When an O atom (bonded to 1 In and 3 Zn; 3.58 Å from the defect) at an O vacancy holding one H (charge -1; as H on metal; the missing O was bonded to 1 In and 2 Zn; nearest metals Zn at 1.7 Å, Zn at 1.9 Å, In at 2.1 Å, Zn at 3.3 Å and Zn at 3.5 Å) in amorphous In-Zn oxide (In:Zn = 1:1) is calculated with DFT-r2SCAN (remark: such values missed their lab check; a learned potential made the glass; it may ionize in a larger cell; metals trap two of the electrons, and in HSE06 such forms are almost never as stable as charge +1), the quadrupole coupling C_Q of ¹⁷O is -2.70 MHz and the field-gradient asymmetry η is 0.66.